Simulation summary

According to HSE06-D3(BJ)//r2SCAN+rVV10, the reaction AsH3(g) → AsH2* + H* (dissociative adsorption) at the two atoms of one dimer (bare Si and bare Si) on clean Si(001)-2×1, strained by +1.5% in its plane (2.44 nm² cell) (remark: r2SCAN+rVV10 missed its lab check on barriers) has an activation barrier (from the adsorbed state) of 0.61 eV, a transition-state energy (relative to the separated reactants) of -0.57 eV and a reverse barrier of 2.05 eV.
At the rev-vdW-DF2//r2SCAN+rVV10 level, the reaction O-SiH(NMe2)2* → O-SiH2(NMe2)* + MeN=CH2 (β-hydride elimination; following O-H* + SiH(NMe2)3 → O-SiH(NMe2)2* + HNMe2; the grafted Si is bonded to one O of the surface) on amorphous SiO2 with 4.1 OH per nm² (1.45 nm² cell) (remark: not checked against measurements; one patch of a glass that a learned potential made) shows an activation barrier of 2.91 eV and a reverse barrier (from the adsorbed products) of 1.46 eV.